the reaction SiCl4* → SiCl3* + Cl* on Si-terminated PtSi(011) (axes b < a < c) precovered with 5.7 Cl per nm², 1.58 nm² cell by r²SCAN+rVV10//rev-vdW-DF2 (remark: the same calculation in rev-vdW-DF2 missed its lab check on clean surfaces' barriers; the barrier may be too high, as the path starts above the reactants' lowest state; the saddle has no imaginary mode on a rigid slab; the layer rearranges into a higher form than its reference, and a lower one may exist) → transition-state energy relative to the gas-phase reactant 1.95 eV, ΔE_TS relative to the clean surface (gas-phase reference for both) 1.84 eV
exchange reaction TiI4(g) + GeH4(g) → TiHI3(g) + GeH3I(g) by ωB97M-V//ωB97X-D3(BJ) (remark: not checked against measurements) → H(products) − H(reactants) at 298 K 80.3 kJ/mol, Gibbs free energy of the products relative to the reactants at 100 °C and 1 bar 64.3 kJ/mol, Gibbs free energy of the products relative to the reactants at 200 °C and 1 bar 59.2 kJ/mol, Gibbs free energy of the products relative to the reactants at 300 °C and 1 bar 53.9 kJ/mol, Gibbs free energy of the products relative to the reactants at 400 °C and 1 bar 48.4 kJ/mol
cubic diamond (C), S_C-S_C, charge -1, spin 1/2, about Cs symmetry, nucleus: S with 5 C at 1.79 to 1.92 Å and 1 S at 2.35 Å, part of the defect, 2.35 Å from the atom with the most spin by r²SCAN on HSE06 geometries (remark: the isotropic part lacks core polarization) → isotropic ³³S hyperfine constant 87.0 MHz, uniaxial hyperfine constant (A∥ − a)/2 of sulfur-33 2.96 MHz
Pd_2 on θ-TaN(0001) terminated by 1 ML NH at the next N sites, most stable configuration found, no reaction with the surface by r²SCAN+rVV10 (remark: this method missed its lab check; rests on an intact structure that is metastable against reacting with the surface; the program warned about an electronic state; the slab's magnetism may be an artefact; this method wrongly makes the bulk metal magnetic; the flat form may be barely stable, or a saddle; an idealized termination; the flat form isn't level) → formation energy per atom with respect to bulk metal 2.77 eV
Zn/Hf co-substituted Al0.75Sc0.25N in the layered hexagonal phase, kept flat, with cation-site fractions of 8.33% and 8.33%, respectively, fully relaxed Al28Sc12Hf4Zn4N48 supercell, one special quasi-random structure by r²SCAN+rVV10 (remark: not checked against measurements) → a-axis lattice parameter 3.444 angstrom, c-axis length 4.341 angstrom
Cl substituting for Al at the metastable form of the coincidence interface of Al-terminated θ-CuAl2(001) with N-terminated WC-type TaN(0001), one solute atom per 1.08 nm², matched at 3:15 surface cells, rotated by 15°, TaN strained by 0.1% and -3.7% by RPBE (remark: not checked against measurements; an idealized interface, with no sites tried inside the TaN; the clean interface may be only metastable; may depend strongly on the coverage; a lower structure may exist; the solute relaxes over 1 Å off that site) → minimum segregation energy over all sites, relative to a substitutional site in bulk CuAl2 (negative if bound) -1.17 eV
palladium grain-boundary diffusion along the CSL Σ5 (210)[001] symmetric tilt boundary in face-centred cubic copper by r2SCAN (remark: this method missed its lab check) → migration energy of the Pd–vacancy pair on Cu sites along [001] 0.81 eV, migration energy of the Pd–vacancy pair on Cu sites along [1-20] 0.86 eV, migration activation energy E_m of interstitial(cy) Pd parallel to [001] 1.22 eV, migration activation energy E_m of interstitial(cy) Pd parallel to [1-20] 1.54 eV
Pd2Al3 in P-3m1, N at a vacancy of Pd near Pd on Al's site, replacing one 1a Al atom by r2SCAN (remark: probably only metastable against splitting into two defects) → defect relaxation volume (180-site supercell) -3.7 Å^3, d_min(defect–Al) 1.85 angstrom, net atomic charge of the N defect atom from Bader analysis -2.47 e
In(CH3)3 adsorbed on the clean InAs(110) surface, not dissociated, surface concentration 0.64E14 cm-2 by r²SCAN+rVV10 (remark: partly dissociated, with a bond stretched by over 18%; at best metastable, as a reacted form is lower in r2SCAN+rVV10) → total Bader charge summed over the adsorbate atoms, net of nuclear charge 0.01 e, vacuum energy level shift on adsorption -0.39 eV
(101) surface of α-cristobalite SiO2 with 4.9 Q³ silanols per nm², reaction O-AlMeCl* + H2O2 → O-AlCl(OMe)* + H2O (oxidant's insertion; following O-H* + AlMe2Cl → O-AlMeCl* + CH4; the grafted Al is bonded to one O and one OH of the surface), 1.63 nm² surface cell by r²SCAN+rVV10 → zero-point energy correction to the activation barrier from the adsorbed state -0.09 eV, zero-point vibrational energy (ZPVE) correction to the transition state energy with respect to the isolated reactants -0.01 eV, change in zero-point energy upon adsorption, before any reaction 0.08 eV, ΔZPE (separated reactants → separated products) 0.03 eV
bare Pnma-NiSi(010) (shortest cell edge along b), Cl atom (bonded to W, and to Si of the surface; one of 2 alike) of intact adsorbed WCl5, adsorbate coverage of 0.89 per nm² by PBEsol ΔSCF on r²SCAN+rVV10 geometries (remark: its lab check passed, but had no case like this; the thin slab distorts; the surface is metastable, as it has a lower form; at best metastable, as a reacted form is lower) → Cl 2p3/2 core-level binding energy relative to E_F (calibrated against one experimental peak) 199.17 eV
amorphous indium zinc oxide with an atomic In:Zn ratio of 5:1, O atom (bonded to 3 In and 1 Zn; 3.93 Å from the defect) at an O vacancy holding one H (charge +1; as H on metal; the missing O was bonded to 4 In; nearest metals In at 2.0 Å, In at 2.4 Å, In at 2.4 Å, In at 2.9 Å and In at 3.4 Å) by HSE06 on r²SCAN geometries (remark: such values missed their lab check; a learned potential made the glass) → ¹⁷O quadrupole coupling C_Q (eQV_zz/h) -1.81 MHz
InP (110) surface, bare before adsorption, with 10.9 × 10¹⁴ I atoms/cm² adsorbed, reaction HI(g) → I(surface) + 1/2 H2(g), surface unit cell of 1.47 nm² by rev-vdW-DF2//r²SCAN+rVV10 (remark: r2SCAN+rVV10 missed its lab check on metals; a rebuilt layer, which a real surface needn't reach) → integral reaction energy at this coverage, averaged from zero coverage -0.95 eV
dissociation of Si3H8* into SiH3SiHSiH3* and H* on the Si-terminated C54 TiSi2(111) surface precovered with 15.4 F atoms/nm², 1.36 nm² surface supercell by harmonic transition-state theory on r²SCAN+rVV10//rev-vdW-DF2 (remark: the same calculation in rev-vdW-DF2 missed its lab check on clean surfaces' barriers; the surface itself rearranges; the layer rearranges into a lower form than its reference; an adsorbed state may be short-lived; it may split as it lands; the layer has a lower arrangement that the search missed; counts from the reactant's rearranged layer; the top may be too high, as its layer is in a higher form than the reactant's; may include a further rebuilding of the surface) → log10 k_fwd (s⁻¹) at 200 °C -15.5, log10 k_fwd (s⁻¹) at 300 °C -10.7, log10 k_fwd (s⁻¹) at 400 °C -7.3
bare Ir(111), ordered monolayer of the carboxylic acid C13H10O2 (R-COOH → RCOO* + ½ H2, R = biphenyl-4-yl), 3.93 molecules per nm², 2 per cell by r²SCAN+rVV10 on rev-vdW-DF2 geometries (remark: this kind of calculation missed its lab check; such changes were mostly too negative) → WF shift vs. uncoated substrate -2.24 eV
monoclinic ZrO2(010) between TiN(001) electrodes with 5.5 more O per nm², O atom (bonded to 1 Ti at 1.92 Å and 2 Zr at 2.02 to 2.27 Å; 2.8 Å from the defect's centre; 2.1 Å into the monoclinic ZrO2(010) from the electrode's outer plane) at C on N's site (in the electrode's outer plane) in a stack by r²SCAN ΔSCF (remark: atoms' shifts narrowly missed their lab check; one small model of the interface) → O 1s core-level shift (CLS) referenced to the same atom in the defect-free cell -0.06 eV
gas-phase addition MoO2(pentane-2,4-dionato)2 + HCHO → Mo(HCOO)(pentane-2,4-dionato)2(OH), acac: acetylacetonate by ωB97M-V//ωB97X-D3(BJ) (remark: not checked against measurements) → ΔH_TS (T = 298 K, triplet, step 1/2, rel. to separated reactants) 221.3 kJ/mol
two-Al-backed O dangling-bond trap near the amorphous Al2O3/single-layer MoS2 interface, in the amorphous Al2O3, 1.3 Å away from interface 1 by HISS (remark: one site in one model; a metastable level in HSE06; the defect moves or rebonds away from this site; includes a wider rearrangement of the stack; its depth differs with its charge; the same calculation in HSE06 missed its lab check) → thermodynamic charge transition level ε(+1/0) relative to the valence band maximum of monolayer MoS2 0.92 eV
H-covered AlN(0001), reaction GaCl(g) + H* → GaHCl* (insertion in a surface bond) at a surface Al atom, H on three top atoms in four, 1.00 nm² cell by transition-state theory on ωB97M-V//r²SCAN+rVV10 (remark: not checked against measurements; a lower path may exist; other bonds change too) → log10 of the rate in s⁻¹ per unoccupied site for gas-phase reactant at 1 Torr crossing the barrier at 1100 °C 0.4, log10 of the rate in s⁻¹ per unoccupied site for gas-phase reactant at 1 Torr crossing the barrier at 1350 °C 0.7, log10 of the rate in s⁻¹ per unoccupied site for gas-phase reactant at 1 Torr crossing the barrier at 1600 °C 0.9
Bi(O2CCF3)3(s), molecules joined by long bonds, space group P21/c, 4 formula units per primitive cell by PBE0-D4//rev-vdW-DF2 (remark: the same calculation in rev-vdW-DF2 missed its lab check on differences between like compounds) → static energy of sublimation ΔE_sub, phonons and molecular vibrations excluded 161.6 kJ/mol, enthalpy change on sublimation at 298 K 156.0 kJ/mol, D4 London dispersion contribution to the sublimation energy (no vibrations) 109.9 kJ/mol
wurtzite GaN in P63mc, O on N's site next to a vacancy of N, charge +1, spin 1/2, about Cs symmetry, nucleus: Ga with 2 N at 1.96 Å and 1 O at 2.10 Å, with the most spin by PBEsol on HSE06 geometries (remark: the isotropic part lacks core polarization) → gallium-69 contact hyperfine constant 1615 MHz, ⁶⁹Ga anisotropic hyperfine parameter b (A∥ = a + 2b) 34.2 MHz
bilayer of GaSe-type In2SeTe (Se-In-In-Te from the bottom) in AbbA BaaB stacking, stacking written from the bottom layer up, anion sites capitalized by optB86b-vdW (remark: not checked against measurements) → ΔV (top vacuum − bottom vacuum) 507.5 mV, interlayer shear mode frequency in the rigid-layer approximation 11.3 1/cm, layer-breathing mode (LBM) frequency for rigid layers 22.4 1/cm
tetragonal SrTiO3 in I4/mcm, W on Ti's site, charge +1, spin 1/2, about C1 symmetry, nucleus: Ti with 6 O at 1.88 to 2.02 Å, 3.92 Å from the atom with the most spin by DD-PBE0 on HSE06 geometries (remark: some of the distortion may be the host's own) → spin density integrated over the atom's Voronoi cell 0.092 electrons
InGaZnO4 in P2/m, Al_Zn-O_i, cation-ordered structure, total magnetic moment 0 μB for q = +1 and 1 μB for q = 0, metastable configuration at q = +1 by HSE06 (remark: a lower electronic state was found; one charge is never the lowest (negative U); one vibration describes it poorly; such values missed their lab check) → Huang–Rhys factor in charge state +1, starting from the geometry of charge state 0 67, ħΩ (charge +1, +1/0 configuration coordinate) 37 meV, ħΩ (charge 0, +1/0 configuration coordinate) 35 meV
diamond-cubic Ge in Fd-3m, Al on Ge's site next to S on Ge's site, in its lowest form at each charge by r2SCAN → algebraically smallest eigenvalue of P_ij, the elastic dipole tensor, in the -1 charge state with E_F at the valence-band edge (positive if the crystal expands) -3.4 eV, intermediate principal value of the elastic dipole tensor (positive = expansive) for charge state -1, Fermi level at the VBM -1.7 eV, highest principal component of the elastic dipole tensor, P_max (charge state -1, Fermi level at the valence band maximum, positive for expansion of the host) 10.6 eV
a-In–Ga–Zn–O with cation ratio In:Ga:Zn = 2:3:1, H atom (neighbours In at 1.89 Å (which has 4 O), In at 1.90 Å (4 O); nearest O at 2.74 and 2.79 Å) at an O vacancy holding one H (charge -1; as H on metal; the missing O was bonded to 3 In; nearest metals In at 1.8 Å, In at 2.3 Å, In at 2.5 Å, Zn at 2.9 Å and Ga at 3.0 Å) by r2SCAN (remark: such values missed their lab check, which had only other elements; a learned potential made the glass; metals trap two of the electrons, and in HSE06 such forms are almost never as stable as charge +1) → electric quadrupole coupling constant C_Q of the ²H nucleus 0.052 MHz, asymmetry parameter η of the electric field gradient tensor 0.44
gaseous Hf(OMe)4(NMe3), name: tetramethoxo(trimethylamine)hafnium by ωB97M-V//ωB97X-D3(BJ) (remark: not checked against measurements) → IP_vert 9.26 eV, IE_ad (cation made up of loosely associated fragments) 7.76 eV
amorphous gallium zinc oxide with an atomic Ga:Zn ratio of 1:5, Zn atom (bonded to 4 O; 3.02 Å from the defect) at an O vacancy with one H 2.3 Å away (charge -1; as H on metal; the missing O was bonded to 1 Ga and 3 Zn; the metals nearest to the vacant site are Zn at 1.3 Å, Ga at 1.5 Å, Zn at 2.0 Å, Zn at 2.4 Å and Zn at 3.5 Å) by HSE06 on r²SCAN geometries (remark: such values missed their lab check; a learned potential made the glass; metals trap two of the electrons, and in HSE06 such forms are almost never as stable as charge +1) → ⁶⁷Zn NMR quadrupolar coupling parameter C_Q 11.3 MHz
Rh_1 on Ni(100) by RPBE (remark: the same calculation in r2SCAN+rVV10 missed its lab check on metal adatoms) → E_ad, free-atom reference (negative for exothermic adsorption) -4.238 eV
corundum (Al2O3), Hf_Al-O_i, charge 0, spin 1/2, about C1 symmetry, nucleus: Al with 7 O at 1.88 to 2.12 Å, 1.98 Å from the atom with the most spin by DD-PBE0 on HSE06 geometries (remark: this charge is never the stable one; the sign means little, as η is near 1) → ²⁷Al quadrupolar coupling constant -2.34 MHz
oxygen interstitial near the interface between monoclinic HfO2(001) and amorphous SiO2, 5.2 Å from interface 2 on the a-SiO2 side, q = +1: 1 O + 2 Si neighbours, q = -2: 2 Si neighbours by r2SCAN (remark: one site in one model; the same calculation in HSE06 missed its lab check) → Hubbard U of the defect level, U_eff, with q = 0 as the middle charge state 3.00 eV
HfZrO4 in Pc, C_O-W_Hf, polar orthorhombic phase, Hf and Zr in alternate (001) planes, charge -1, spin 1/2, on the O site with 1 Hf and 2 Zr at a mean 2.11 Å, about C1 symmetry, nucleus: Zr with 7 O at 2.04 to 2.24 Å, 3.41 Å from the atom with the most spin by r²SCAN on HSE06 geometries (remark: not checked against measurements) → quadrupolar coupling constant of ⁹¹Zr -19.4 MHz